Simulation summary

ZrNiCuSi2 (space group I-4m2), (100) slab, 5.6 Å slab by DFT-LDA -> work function Φ 4.78 eV
LiScAuAl (space group F-43m), (110) slab, 9.0 Å slab by WC -> work function Φ 2.98 eV